First-principles data

* (100)-oriented ordered W0.5Mo1.5N surface in Imm2, film 6.3 angstroms in thickness: GGA-PBEsol work function 4.1 eV
* Mn2NiAu in P4/mmm, (110) surface, 4.2 Å film: DFT-LDA work function 4.5 eV